Calculations on a lattice Si atom given an initial recoil energy in N2 O1 Si2 (sinoite structure, c < b < a, PKA bonded to 3 N and 1 O, 200-atom cell, 0 K, launched about 3° off one of its bond axes, towards that neighbour, 3° from the nearest bond direction, 97° from c, impact parameter 0.1 Å to the O atom 1.6 Å ahead, single trajectory at E_PKA = 32.6 eV) with r²SCAN molecular dynamics yield a distance of the struck atom from its site (at 415.71 fs) of 0.32 Å.
With r²SCAN molecular dynamics, we obtain for a lattice Ga atom given an initial recoil energy in Ga1 Sb1 in F-43m (7.57 eV transferred to an atom coordinated to 4 Sb, single event, 144 atoms per cell, 0 K, initial momentum along [-1 1 0.2], 43° off the direction to a bonded atom, Ga lying 4.3 Å downrange at a lateral offset of 0.6 Å) a distance of the struck atom from its site (at 5.19 fs) of 0.24 Å, a distance of the struck atom from its site (at 7.68 fs) of 0.35 Å, a distance of the struck atom from its site (at 12.8 fs) of 0.57 Å, a distance of the struck atom from its site (at 18.22 fs) of 0.79 Å, a distance of the struck atom from its site (at 27.2 fs) of 1.12 Å and a distance of the struck atom from its site (at 40.33 fs) of 1.53 Å.
With r²SCAN molecular dynamics, we obtain for a lattice B atom given an initial recoil energy in B1 N1 in F-43m (individual trajectory, 184-atom cell, T = 0 K, struck atom bound to 4 N atoms and given 61.6 eV of kinetic energy, directed about 3° from [-1-1-1] and 68° from the direction of a bonding partner, N atom 4.7 Å forward along the recoil axis at a lateral offset of 0.2 Å) a distance of the struck atom from its site (at 2.04 fs) of 0.67 Å, a distance of the struck atom from its site (at 3.07 fs) of 0.99 Å, a distance of the struck atom from its site (at 4.5 fs) of 1.43 Å, a distance of the struck atom from its site (at 6.78 fs) of 2.07 Å, a distance of the struck atom from its site (at 10.09 fs) of 2.95 Å and a distance of the struck atom from its site (at 15 fs) of 3.94 Å.